Crystal	Symmetry	measured	Theory	Result
Ba4Ti2O7(O2)	Pmma, orthorhombic	-	r²SCAN+rVV10	density 5.98 g/cm³; energy above competing phases 14 meV/atom; cohesive energy 6.11 eV/atom
Ag3ScSb2S6	R3, rhombohedral	-	r²SCAN+rVV10	density 4.46 g/cm³; energy above competing phases 68 meV/atom; cohesive energy 3.73 eV/atom
zinc tin diphosphide	P31m, trigonal	ZnSnP2 (chalcopyrite, I-42d): density 4.527 g/cm³ (X-ray)	r²SCAN+rVV10	density 4.56 g/cm³; energy above competing phases 28 meV/atom; cohesive energy 3.30 eV/atom
CoNiBeSi	P4mm	-	r²SCAN	density 6.65 g/cm³; energy above competing phases 85 meV/atom; cohesive energy 4.88 eV/atom; states at Fermi level 0.34 per eV per atom
RbHf4Zr2TiN8	R-3m, rhombohedral	-	r²SCAN	density 9.50 g/cm³; energy above competing phases 54 meV/atom; cohesive energy 6.79 eV/atom; states at Fermi level 0.24 per eV per atom
CsK3Sn2Cl8	P1, triclinic	-	r²SCAN	density 2.90 g/cm³; energy above competing phases 18 meV/atom; cohesive energy 3.23 eV/atom
CsSr5N10	Cmme, orthorhombic	-	r²SCAN+rVV10	density 3.95 g/cm³; energy above competing phases 26 meV/atom; cohesive energy 4.31 eV/atom; states at Fermi level 0.13 per eV per atom
Na2GaAlS4	I-42m, tetragonal	-	r²SCAN	density 2.82 g/cm³; energy above competing phases 44 meV/atom; cohesive energy 3.78 eV/atom